{"compound": "clean copper (100) surface", "system": "reaction Ru(tmm)(CO)3 → Ru(tmm)(CO)2* + CO* (Ru(tmm)(CO)3 = tricarbonyl(trimethylenemethane)ruthenium), 1.01 nm² supercell, gas pressure 10 Pa", "method": "transition-state theory on rev-vdW-DF2//r2SCAN+rVV10", "remark": "this method missed its lab check on sticking probabilities; a higher saddle may lie on the way; the adsorbed molecule has a nearly broken bond", "Arrhenius activation energy of the reaction from the adsorbed state (250 °C) [eV]": 0.85, "log10 of the rate constant of the reaction from the adsorbed state in s⁻¹ (250 °C)": 4.5, "log10 of the forward rate per site in s⁻¹, ignoring the reverse reaction (250 °C)": 3.8}
{"compound": "amorphous HfO2 with 6.7 OH per nm², carrying the product of Mo(cht)(CO)3 → Mo(cht)(CO)2* + CO", "system": "reaction Mo(cht)(CO)2* + H2 → Mo(cht)(CO)2(H2) (which leaves the surface), 1.19 nm² cell, gas at 10 Pa", "method": "transition-state theory on ωB97M-V//r2SCAN+rVV10", "remark": "not checked against measurements; a higher saddle may lie on the way; one patch of a glass that a learned potential made; the precursor's own reaction is doubtful; the reference surface relaxed to a lower form; the surface rearranged as it relaxed", "Arrhenius activation energy of the reaction from the adsorbed state (250 °C) [eV]": 0.75, "log10 of the rate constant of the reaction from the adsorbed state in s⁻¹ (250 °C)": 4.4, "log10 of the reverse rate constant in s⁻¹ (250 °C)": 7.3, "log10 of the reaction probability per collision (250 °C)": -8.7}
{"compound": "a-InGaZnO4 with a surface OH coverage of 6.9 per nm²", "system": "reaction O-H* + HfCp(NMe2)3 → O-Hf(NMe2)3* + CpH (HfCp(NMe2)3 = (cyclopentadienyl)tris(dimethylamido)hafnium), 1.16 nm² supercell, gas pressure 10 Pa", "method": "transition-state theory on HSE06-D3(BJ)//r2SCAN+rVV10", "remark": "r2SCAN+rVV10 missed its lab check on sticking probabilities; a higher saddle may lie on the way; crowded by its periodic images; one patch of a glass that a learned potential made; the slab has a lower form", "Arrhenius activation energy of the reaction from the adsorbed state (250 °C) [eV]": 0.96, "log10 of the rate constant of the reaction from the adsorbed state in s⁻¹ (250 °C)": 5.6, "log10 of the reverse rate constant in s⁻¹ (250 °C)": 6.7, "log10 of the reaction probability per collision (250 °C)": 0.0}
{"compound": "clean c-TaN(100), distorted", "system": "reaction MoO2Br2 → MoO2Br* + Br*, 1.54 nm² supercell, gas pressure 10 Pa", "method": "transition-state theory on optB88-vdW//r2SCAN+rVV10", "remark": "r2SCAN+rVV10 missed its lab check on sticking probabilities; a structure isn't fully relaxed; its electronic state is in doubt; other bonds change too; the ideal slab's distortion is peculiar to this cell", "Arrhenius activation energy of the reaction from the adsorbed state (250 °C) [eV]": 0.38, "log10 of the rate constant of the reaction from the adsorbed state in s⁻¹ (250 °C)": 9.1, "log10 of the reverse rate constant in s⁻¹ (250 °C)": 11.3, "log10 of the forward rate per site in s⁻¹, ignoring the reverse reaction (250 °C)": 4.1}
{"compound": "non-crystalline Si3N4 with areal densities of 4.3 F and 4.3 NH per square nanometre", "system": "reaction Mo(PhEt)2 → Mo(PhEt)* + PhEt (Mo(PhEt)2 = bis(ethylbenzene)molybdenum), 1.16 nm² supercell, gas pressure 10 Pa", "method": "transition-state theory on optB88-vdW//r2SCAN+rVV10", "remark": "r2SCAN+rVV10 missed its lab check on sticking probabilities; a lower path may exist; an upper limit; crowded by its periodic images; from a constrained structure, not a true saddle; its edge-sharing tetrahedra may be unusually reactive; one patch of a glass that a learned potential made; the slab has a lower form; with estimated vibrations", "Arrhenius activation energy of the reaction from the adsorbed state (250 °C) [eV]": 2.03, "log10 of the rate constant of the reaction from the adsorbed state in s⁻¹ (250 °C)": -8.5}
{"compound": "a-SiO2:OH (4.1 per nm²) with O-Ru(cymene)(chd·H)* from the O-H* + Ru(cymene)(chd) step", "system": "reaction Ru(cymene)(chd·H)* + H2 → RuH(cymene)(chd·H)* + H* (with that H on an atom that held the fragment), 1.45 nm² supercell, gas pressure 10 Pa", "method": "transition-state theory on optB88-vdW//r2SCAN+rVV10", "remark": "not checked against measurements; a lower path may exist; one patch of a glass that a learned potential made; the precursor's own reaction is doubtful; the slab has a lower form", "Arrhenius activation energy of the reaction from the adsorbed state (250 °C) [eV]": 1.14, "log10 of the rate constant of the reaction from the adsorbed state in s⁻¹ (250 °C)": -1.2, "log10 of the forward rate per site in s⁻¹, ignoring the reverse reaction (250 °C)": -7.0}
{"compound": "amorphous MoO3 with 4.1 OH per nm² (a model of molybdenum's native oxide)", "system": "reaction O-H* + Ru(tmm)(CO)3 → O-Ru(CO)3(tmm·H)* (Ru(tmm)(CO)3 = tricarbonyl(trimethylenemethane)ruthenium) at a full inhibitor layer of aniline (bound by aniline + OH* → C6H6N* + H2O; 2.7 per nm²), less one molecule per cell,, 1.46 nm² cell, gas at 10 Pa", "method": "transition-state theory on r2SCAN+rVV10", "remark": "not checked against measurements; from a constrained structure, not a true saddle; one patch of a glass that a learned potential made; with estimated vibrations", "Arrhenius activation energy of the reaction from the adsorbed state (250 °C) [eV]": 1.04, "log10 of the prefactor of the reaction from the adsorbed state in s⁻¹ (250 °C)": 13.2, "log10 of the rate constant of the reaction from the adsorbed state in s⁻¹ (250 °C)": 3.2, "log10 of the forward rate per site in s⁻¹, ignoring the reverse reaction (250 °C)": -1.7}
{"compound": "hydroxylated hexagonal La2O3(0001) (10.0 OH/nm²)", "system": "reaction [C6H6N]* + Ru(EtCp)2 → EtCp* + [C6H6N]Ru(EtCp) (Ru(EtCp)2 = bis(ethylcyclopentadienyl)ruthenium) at a full inhibitor layer of aniline (bound by aniline + OH* → C6H6N* + H2O; 3.3 per nm²), 1.20 nm² supercell, gas pressure 10 Pa", "method": "transition-state theory on rev-vdW-DF2//r2SCAN+rVV10", "remark": "not checked against measurements; from a constrained structure, not a true saddle; the slab has a lower form; the surface has many forms, and lower ones may exist; with estimated vibrations", "Arrhenius activation energy of the reaction from the adsorbed state (250 °C) [eV]": 5.60, "log10 of the rate constant of the reaction from the adsorbed state in s⁻¹ (250 °C)": -41.1, "log10 of the reaction probability per collision (250 °C)": -53.8}